monoclinic Fe1 Nb1 O8 V2 [P2/m, monoclinic] / r2SCAN+U / volume per atom: 10.6 A^3/atom